Relaxed structures from a DFT study of the reaction O-SiH2Me* + NH3 → O-SiHMe(NH2)* + H2 (co-reactant's ligand exchange; following O-H* + SiH3Me → O-SiH2Me* + H2; the grafted Si is bonded to one O of the surface) on α-cristobalite SiO2(101) with 4.9 single silanols per nm²

They can include metastable forms, forms that only their symmetry keeps from distorting, and reference structures, such as a clean host or a free molecule. Many lattices were held, and may come from another functional. Learned potentials proposed many of the starting structures, and made any amorphous part.

A slab (1 C, 21 H, 1 N, 64 O and 33 Si atoms), relaxed in r2SCAN+rVV10 with the first 40 atoms held:
120
Lattice="12.8567 0 0 -2.0524 12.6918 0 0 0 25" pbc="T T F"
H 7.08 2.814 6
H 3.353 5.987 6
H -0.375 9.16 6
H 8.755 12.333 6
H 1.73 0.184 6.474
H 10.859 3.357 6.474
H 7.132 6.53 6.474
H 3.405 9.703 6.474
O 5.86 1.102 7.332
O 2.133 4.275 7.332
O 11.262 7.448 7.332
O 7.535 10.621 7.332
Si 6.589 2.542 7.355
Si 2.862 5.715 7.355
Si -0.866 8.888 7.355
Si 8.264 12.061 7.355
Si 2.254 0.294 7.843
O 9.266 0.518 7.774
Si 11.383 3.467 7.843
O 5.539 3.691 7.774
Si 7.656 6.64 7.843
O 1.812 6.864 7.774
Si 3.929 9.813 7.843
O 10.942 10.037 7.774
O 0 2.816 7.898
O 9.129 5.989 7.898
O 5.402 9.162 7.898
O 1.675 12.335 7.898
Si 5.232 0.017 8.345
O 2.383 1.84 8.29
Si 1.505 3.19 8.345
O 11.512 5.013 8.29
Si 10.634 6.363 8.345
O 7.785 8.186 8.29
Si 6.907 9.536 8.345
O 4.058 11.358 8.29
O 7.806 2.577 8.414
O 4.078 5.75 8.414
O 0.351 8.923 8.414
O 9.48 12.096 8.414
Si 1.649 8.066 8.85
Si 9.109 1.721 8.852
O 10.41 2.678 8.863
Si 5.379 4.892 8.852
O 6.68 5.849 8.866
O 2.954 9.018 8.87
Si 10.775 11.238 8.85
O -0.772 12.186 8.869
O 5.263 0.626 9.842
O 1.544 3.834 9.822
O 10.682 7.015 9.818
O 6.9 10.163 9.835
O 5.189 4.309 10.348
O 1.435 7.486 10.344
O 10.527 10.668 10.341
O 8.943 1.155 10.352
O 0.154 2.102 11.217
O 9.209 5.336 11.188
Si 10.002 6.746 11.249
Si 4.632 0.379 11.304
Si 0.89 3.545 11.261
O 5.472 8.532 11.317
Si 6.27 9.947 11.307
O 1.778 11.657 11.287
O 3.606 1.588 11.632
O -0.165 4.719 11.604
O 8.985 7.947 11.592
O 5.281 11.163 11.678
Si 9.436 1.381 11.88
Si 5.686 4.519 11.876
Si 1.924 7.651 11.876
Si 11.058 10.828 11.859
O -0.327 10.175 11.974
O 10.907 0.758 12.121
O 7.162 3.911 12.106
O 3.398 7.034 12.079
O 9.57 2.952 12.247
O 5.795 6.086 12.25
Si 8.704 4.308 12.342
O 2.032 9.206 12.315
Si 1.187 10.589 12.344
O -1.647 12.38 12.285
O 5.773 0.396 12.443
Si 12.46 1.09 12.368
O 2.052 3.589 12.386
O 11.159 6.733 12.382
Si 4.928 7.441 12.385
O 7.464 9.938 12.398
Si -0.391 5.851 12.741
O 8.38 0.642 12.833
Si 3.376 2.734 12.753
O 4.647 3.729 12.835
O 0.888 6.843 12.826
Si 8.765 9.052 12.758
O 10.05 10.037 12.847
Si 5.089 12.292 12.844
O -0.156 1.8 13.819
O 8.911 5.033 13.793
O 1.306 11.232 13.826
O 5.014 8.037 13.898
H 0.754 1.765 14.15
O 3.012 2.055 14.191
H 9.805 4.972 14.159
O -0.733 5.138 14.165
H 8.667 7.369 14.224
H 5.888 8.298 14.217
O 8.452 8.309 14.17
H -0.412 4.236 14.29
O 5.021 11.692 14.322
H 3.536 1.295 14.463
H 4.281 11.117 14.646
H 0.356 8.414 14.795
H 3.421 9.163 14.94
Si 1.487 10.539 15.315
H -0.804 9.626 15.357
N 3.128 10.002 15.436
C 0.202 9.224 15.516
H 1.348 11.624 16.313
H 3.522 9.978 16.369
H 0.238 8.785 16.517

A slab (1 C, 21 H, 1 N, 64 O and 33 Si atoms), relaxed in r2SCAN+rVV10 with the first 40 atoms held:
120
Lattice="12.8567 0 0 -2.0524 12.6918 0 0 0 25" pbc="T T F"
H 7.08 2.814 6
H 3.353 5.987 6
H -0.375 9.16 6
H 8.755 12.333 6
H 1.73 0.184 6.474
H 10.859 3.357 6.474
H 7.132 6.53 6.474
H 3.405 9.703 6.474
O 5.86 1.102 7.332
O 2.133 4.275 7.332
O 11.262 7.448 7.332
O 7.535 10.621 7.332
Si 6.589 2.542 7.355
Si 2.862 5.715 7.355
Si -0.866 8.888 7.355
Si 8.264 12.061 7.355
Si 2.254 0.294 7.843
O 9.266 0.518 7.774
Si 11.383 3.467 7.843
O 5.539 3.691 7.774
Si 7.656 6.64 7.843
O 1.812 6.864 7.774
Si 3.929 9.813 7.843
O 10.942 10.037 7.774
O 0 2.816 7.898
O 9.129 5.989 7.898
O 5.402 9.162 7.898
O 1.675 12.335 7.898
Si 5.232 0.017 8.345
O 2.383 1.84 8.29
Si 1.505 3.19 8.345
O 11.512 5.013 8.29
Si 10.634 6.363 8.345
O 7.785 8.186 8.29
Si 6.907 9.536 8.345
O 4.058 11.358 8.29
O 7.806 2.577 8.414
O 4.078 5.75 8.414
O 0.351 8.923 8.414
O 9.48 12.096 8.414
Si 9.109 1.721 8.851
O 10.409 2.678 8.863
Si 5.379 4.892 8.851
O 6.679 5.85 8.865
Si 1.649 8.065 8.851
O 2.954 9.019 8.87
Si 10.776 11.238 8.85
O -0.772 12.187 8.868
O 5.26 0.624 9.843
O 1.543 3.837 9.821
O 10.68 7.017 9.816
O 6.896 10.166 9.834
O 8.945 1.151 10.349
O 5.193 4.304 10.346
O 1.435 7.486 10.346
O 10.533 10.666 10.341
O 0.149 2.109 11.217
O 9.201 5.346 11.188
Si 9.998 6.754 11.248
Si 4.628 0.381 11.306
Si 0.885 3.552 11.259
O 5.463 8.539 11.314
Si 6.264 9.953 11.305
O 1.774 11.66 11.297
O 3.603 1.592 11.632
O -0.167 4.728 11.603
O 8.982 7.956 11.588
O 5.276 11.17 11.68
Si 9.438 1.386 11.876
Si 5.689 4.52 11.873
Si 1.921 7.65 11.88
Si 11.058 10.831 11.862
O -0.328 10.178 11.988
O 10.906 0.759 12.124
O 7.163 3.912 12.113
O 3.396 7.032 12.082
O 9.576 2.958 12.232
O 5.798 6.089 12.237
Si 8.707 4.312 12.341
O 2.034 9.206 12.314
O -1.644 12.386 12.279
O 5.77 0.404 12.445
Si 12.46 1.093 12.367
O 2.047 3.594 12.385
O 11.154 6.74 12.381
Si 4.927 7.442 12.379
O 7.456 9.943 12.397
Si 1.188 10.586 12.353
Si 3.374 2.743 12.749
Si -0.395 5.859 12.742
O 8.377 0.655 12.831
O 4.646 3.736 12.833
O 0.885 6.846 12.831
Si 8.759 9.06 12.755
O 10.041 10.047 12.845
Si 5.088 12.304 12.841
O -0.152 1.8 13.819
O 8.923 5.026 13.795
O 1.316 11.227 13.834
O 5.022 8.032 13.894
H 0.763 1.775 14.139
H 9.825 4.976 14.146
O 3.012 2.067 14.191
O -0.75 5.137 14.159
H 8.682 7.382 14.233
H 5.9 8.284 14.21
O 8.437 8.314 14.163
H -0.422 4.238 14.286
O 5.023 11.713 14.325
H 3.56 1.33 14.477
H 4.307 11.101 14.634
H 3.397 9.142 14.875
Si 1.551 10.614 15.345
N 3.157 9.977 15.404
H 0.499 9.59 15.566
H 3.578 9.903 16.323
H 4.315 0.026 16.404
H 0.494 12.532 16.472
C 1.447 12.002 16.561
H 1.524 11.641 17.59

A slab (1 C, 21 H, 1 N, 64 O and 33 Si atoms), relaxed in r2SCAN+rVV10 with the first 40 atoms held:
120
Lattice="12.8567 0 0 -2.0524 12.6918 0 0 0 25" pbc="T T F"
H 7.08 2.814 6
H 3.353 5.987 6
H -0.375 9.16 6
H 8.755 12.333 6
H 1.73 0.184 6.474
H 10.859 3.357 6.474
H 7.132 6.53 6.474
H 3.405 9.703 6.474
O 5.86 1.102 7.332
O 2.133 4.275 7.332
O 11.262 7.448 7.332
O 7.535 10.621 7.332
Si 6.589 2.542 7.355
Si 2.862 5.715 7.355
Si -0.866 8.888 7.355
Si 8.264 12.061 7.355
Si 2.254 0.294 7.843
O 9.266 0.518 7.774
Si 11.383 3.467 7.843
O 5.539 3.691 7.774
Si 7.656 6.64 7.843
O 1.812 6.864 7.774
Si 3.929 9.813 7.843
O 10.942 10.037 7.774
O 0 2.816 7.898
O 9.129 5.989 7.898
O 5.402 9.162 7.898
O 1.675 12.335 7.898
Si 5.232 0.017 8.345
O 2.383 1.84 8.29
Si 1.505 3.19 8.345
O 11.512 5.013 8.29
Si 10.634 6.363 8.345
O 7.785 8.186 8.29
Si 6.907 9.536 8.345
O 4.058 11.358 8.29
O 7.806 2.577 8.414
O 4.078 5.75 8.414
O 0.351 8.923 8.414
O 9.48 12.096 8.414
Si 10.774 11.237 8.848
Si 9.11 1.72 8.854
O 10.409 2.678 8.865
Si 5.379 4.893 8.856
O 6.681 5.849 8.866
Si 1.651 8.066 8.854
O 2.955 9.021 8.867
O -0.773 12.186 8.87
O 5.239 0.636 9.839
O 1.531 3.837 9.819
O 10.673 7.01 9.82
O 6.93 10.18 9.824
O 10.514 10.656 10.332
O 8.951 1.147 10.357
O 5.191 4.328 10.36
O 1.458 7.495 10.354
O 0.133 2.125 11.238
O 9.214 5.324 11.205
O 5.483 8.5 11.226
Si 4.601 0.402 11.305
Si 0.878 3.566 11.264
Si 9.995 6.743 11.252
Si 6.27 9.916 11.267
O 1.756 11.678 11.295
O -0.169 4.751 11.603
O 8.966 7.939 11.588
O 5.251 11.117 11.625
O 3.596 1.614 11.661
Si 11.044 10.823 11.849
Si 9.432 1.363 11.892
Si 5.67 4.532 11.896
Si 1.928 7.687 11.893
O -0.345 10.166 11.966
O 7.148 3.926 12.132
O 3.408 7.089 12.128
O 10.905 0.763 12.164
O 9.531 2.929 12.274
O 5.786 6.097 12.286
O 2.031 9.247 12.306
O -1.656 12.377 12.259
O 5.784 0.412 12.411
Si 12.467 1.093 12.385
O 2.043 3.619 12.379
Si 8.694 4.305 12.361
O 11.149 6.754 12.387
Si 4.951 7.475 12.373
O 7.435 9.929 12.39
Si 1.16 10.605 12.352
Si -0.39 5.884 12.742
Si 8.745 9.051 12.746
O 8.374 0.578 12.827
Si 3.351 2.754 12.796
O 0.884 6.876 12.829
O 10.024 10.04 12.837
Si 5.066 12.256 12.762
O 4.634 3.745 12.853
O -0.109 1.762 13.845
O 8.923 5.024 13.811
O 5.154 8.192 13.827
O 1.217 11.27 13.81
H 0.827 1.799 14.109
O 2.958 2.114 14.223
H 9.83 4.976 14.15
O -0.748 5.175 14.166
H 8.693 7.394 14.248
H 6.059 8.176 14.171
O 8.404 8.311 14.157
O 4.854 11.578 14.227
H -0.341 4.32 14.35
H 4.872 10.614 14.273
H 3.546 1.445 14.685
H 5.347 0.14 15.288
Si 1.43 11.435 15.416
N 4.385 0.22 15.61
H 2.174 10.245 15.895
H -0.736 12.494 15.895
H -0.822 10.741 16.094
C -0.196 11.62 16.271
H 4.396 0.602 16.549
H -0.078 11.729 17.353

A slab (1 C, 21 H, 1 N, 64 O and 33 Si atoms), relaxed in r2SCAN+rVV10 with the first 40 atoms held:
120
Lattice="12.8567 0 0 -2.0524 12.6918 0 0 0 25" pbc="T T F"
H 7.08 2.814 6
H 3.353 5.987 6
H -0.375 9.16 6
H 8.755 12.333 6
H 1.73 0.184 6.474
H 10.859 3.357 6.474
H 7.132 6.53 6.474
H 3.405 9.703 6.474
O 5.86 1.102 7.332
O 2.133 4.275 7.332
O 11.262 7.448 7.332
O 7.535 10.621 7.332
Si 6.589 2.542 7.355
Si 2.862 5.715 7.355
Si -0.866 8.888 7.355
Si 8.264 12.061 7.355
Si 2.254 0.294 7.843
O 9.266 0.518 7.774
Si 11.383 3.467 7.843
O 5.539 3.691 7.774
Si 7.656 6.64 7.843
O 1.812 6.864 7.774
Si 3.929 9.813 7.843
O 10.942 10.037 7.774
O 0 2.816 7.898
O 9.129 5.989 7.898
O 5.402 9.162 7.898
O 1.675 12.335 7.898
Si 5.232 0.017 8.345
O 2.383 1.84 8.29
Si 1.505 3.19 8.345
O 11.512 5.013 8.29
Si 10.634 6.363 8.345
O 7.785 8.186 8.29
Si 6.907 9.536 8.345
O 4.058 11.358 8.29
O 7.806 2.577 8.414
O 4.078 5.75 8.414
O 0.351 8.923 8.414
O 9.48 12.096 8.414
Si 10.774 11.238 8.848
Si 9.11 1.72 8.854
O 10.409 2.678 8.865
Si 5.378 4.893 8.856
O 6.681 5.848 8.865
Si 1.651 8.066 8.854
O 2.954 9.021 8.867
O -0.773 12.186 8.869
O 5.24 0.637 9.839
O 1.531 3.839 9.818
O 10.673 7.01 9.82
O 6.929 10.178 9.825
O 10.514 10.659 10.333
O 8.951 1.148 10.358
O 5.191 4.328 10.36
O 1.457 7.492 10.353
O 0.135 2.123 11.233
O 9.214 5.323 11.203
O 5.481 8.499 11.228
Si 4.6 0.402 11.303
Si 0.878 3.565 11.262
Si 9.995 6.742 11.251
Si 6.269 9.915 11.268
O 1.757 11.676 11.289
O -0.173 4.747 11.601
O 8.964 7.937 11.588
O 5.251 11.115 11.628
O 3.594 1.612 11.662
Si 9.431 1.364 11.893
Si 5.67 4.531 11.897
Si 1.927 7.684 11.892
Si 11.043 10.824 11.851
O -0.345 10.168 11.967
O 7.148 3.927 12.133
O 3.406 7.086 12.127
O 10.905 0.765 12.164
O 9.53 2.93 12.276
O 5.786 6.097 12.287
O 2.029 9.243 12.303
Si 1.161 10.604 12.348
O -1.658 12.378 12.264
O 5.783 0.412 12.41
Si 12.467 1.095 12.383
O 2.043 3.62 12.377
Si 8.694 4.306 12.362
O 11.148 6.753 12.386
Si 4.949 7.474 12.374
O 7.433 9.926 12.393
Si -0.392 5.88 12.74
Si 8.745 9.048 12.747
O 8.374 0.578 12.827
Si 3.35 2.755 12.795
O 0.883 6.872 12.828
O 10.023 10.038 12.836
Si 5.064 12.256 12.764
O 4.634 3.744 12.854
O -0.107 1.773 13.839
O 8.925 5.028 13.81
O 5.151 8.189 13.828
O 1.227 11.27 13.804
H 0.829 1.816 14.1
H 9.833 4.983 14.146
O 2.952 2.117 14.222
O -0.752 5.169 14.162
H 8.691 7.386 14.242
H 6.056 8.171 14.174
O 8.409 8.307 14.158
O 4.85 11.582 14.229
H -0.361 4.304 14.335
H 4.869 10.618 14.278
H 3.537 1.448 14.687
H 5.324 0.126 15.29
Si 1.383 11.454 15.413
N 4.363 0.223 15.612
H -0.793 12.54 15.774
H 2.086 10.257 15.938
H -0.893 10.797 16.044
C -0.269 11.681 16.204
H 4.38 0.604 16.552
H -0.187 11.835 17.284
